Within r2SCAN, an Al3CuCo2(110) slab (space group P4/mmm) (8.0 Å film) is found to have a γ_surf of 2.04 J/m².